DFT results

near-interface oxygen vacancy in a-HfO₂/a-Al₂O₃, 0.5 Å into the amorphous HfO2 from interface 2, at a site bonded to 1 Al + 3 Hf
functional: hybrid DFT (HSE06)
remark: one site in one model; a metastable level; this method missed its lab check
transition level above valence band of amorphous HfO2 (+1/0): 3.37 eV
transition level below conduction band of amorphous HfO2 (+1/0): 2.19 eV
transition level above valence band of amorphous Al2O3 (+1/0): 3.12 eV
transition level below conduction band of amorphous Al2O3 (+1/0): 2.31 eV
transition level above valence band of amorphous HfO2 (0/-1): 4.82 eV
transition level below conduction band of amorphous HfO2 (0/-1): 0.73 eV

oxygen vacancy with incorporated fluorine near the interface between amorphous HfO₂ and the amorphous SiO₂ beneath it, 0.3 Å into the amorphous HfO2 from interface 1
functional: hybrid DFT (HSE06)
remark: one site in one model; its depth differs with its charge; this method missed its lab check
transition level above valence band of amorphous HfO2 (+1/-1): 3.68 eV